| formula | space group | case | functional | remark | ⁷³Ge Fermi contact hyperfine interaction [MHz] | ⁷³Ge dipolar hyperfine constant T (A∥ = a_iso + 2T) [MHz] |
|---|---|---|---|---|---|---|
| tetragonal germanium dioxide | - | Va_Ge–F_O pair, charge -2, spin 1/2, about Cs symmetry, nucleus: Ge with 6 O at 1.75 to 1.98 Å, 4.32 Å from the atom with the most spin | DFT-HSE06 | the isotropic part lacks core polarization | 1.26 | 0.01 |
| zinc-blende SiGe | F-43m | interstitial C, an ordered alloy, charge -1, spin 1/2, about Cs symmetry, nucleus: Ge with 4 Si at 2.42 to 2.51 Å, 3.45 Å from the atom with the most spin | PBEsol on HSE06 geometries | the isotropic part lacks core polarization | -33.0 | 0.44 |
| diamond-cubic Ge | Fd-3m | interstitial Ge, at the measured lattice, charge +1, spin 1/2, about Cs symmetry, nucleus: Ge with 4 Ge at 2.41 to 2.45 Å, 2.41 Å from the atom with the most spin | PBEsol on HSE06 geometries | this charge is never the stable one; the isotropic part lacks core polarization | -13.8 | -2.38 |